First-principles data

- decomposition of CH3CHC* into CH2CHC* and H* over Ni/Si-terminated NiSi(010) (lattice constants ordered b < a < c): rev-vdW-DF2 stretched C-H bond length in the TS geometry (bond breaking) 1.60 Å, rigid-slab imaginary frequency at the first-order saddle point, given as a positive number 806 cm⁻¹, Q_ads^TS (Bader, net) -1.51 e, zero-point energy contribution to the forward activation barrier -0.14 eV
- AlCl3 adsorbate on the (010) face of fluorinated β-Ga2O3, 2.9 terminal F/nm² and 8.7 bridging F/nm², coverage 0.73 per nm², intact: r2SCAN+rVV10 (remark: the surface is metastable, as it has a lower form) Q_Bader(adsorbate), net 0.26 e, vacuum energy level shift on adsorption -0.32 eV
- bare Ru(0001), reaction Hf(NMe2)4 → Hf(NMe2)3* + NMe2* (Hf(NMe2)4 = tetrakis(dimethylamido)hafnium) at a full inhibitor layer of iodoethane (bound by EtI → C2H4* + I* + ½ H2; 2.5 per nm²), less one molecule per cell,, 1.57 nm² cell, gas at 10 Pa: transition-state theory on optB88-vdW//r2SCAN+rVV10 (remark: not checked against measurements; the inhibitors move aside, over an unknown barrier; with estimated vibrations) log10 k_fwd (k_fwd in s⁻¹, adsorbed reactant) at 250 °C 8.8
- the gas-phase dissociative electron attachment e⁻ + WCl3Br → WCl2Br⁻ + Cl: ωB97M-V//ωB97X-D3(BJ) (remark: not checked against measurements) reaction threshold energy from thermochemistry at 0 K 1.87 eV
- the reaction Si(CH3)3* → Si(CH3)2* + CH3* on Cu(111): harmonic transition-state theory on RPBE//rev-vdW-DF2 (remark: only an estimate, as no saddle converged) log10 of the forward rate constant in s⁻¹ at 200 °C -0.1, log10 of the forward rate constant in s⁻¹ at 300 °C 2.1, log10 of the forward rate constant in s⁻¹ at 400 °C 3.7, log₁₀(k_−1/s⁻¹), reverse step, per site with θ = 1 for each reacting adsorbate, T = 300 °C 9.2
- CuAl intermetallic (C2/m, monoclinic), (110) surface plane, outer planes as cut: Al/Cu/Al/Cu at depths of 0.0/0.5/0.8/1.0 Å, axes: 12.1 × 4.1 × 6.9 Å: optB88-vdW//rev-vdW-DF2 (remark: not checked against measurements) surface formation energy (at mid-range chemical potentials) 1.48 J m⁻²
- TiN(100) surface carrying 8.4 adsorbed chlorine atoms per nm², with no adsorbates beforehand, removal of one surface atom as TiCl4(g), 0.71 nm² cell: RPBE//r2SCAN+rVV10 (remark: not checked against measurements; an upper bound) minimum removal energy over the sites sampled, any ligands coming from the surface 0.54 eV
- gaseous CoOF, name: fluorooxocobalt: binary-encounter-Bethe (BEB) theory on Hartree-Fock orbitals with an ωB97M-V threshold (remark: not checked against measurements; its ionization threshold is unsure; Hartree-Fock's electronic state may differ from DFT's) total electron-impact ionization cross section Q_ion(100 eV) 4.99 Å², total electron-impact ionization cross section Q_ion(200 eV) 4.74 Å², total electron-impact ionization cross section Q_ion(500 eV) 3.28 Å², total electron-impact ionization cross section Q_ion(1000 eV) 2.14 Å²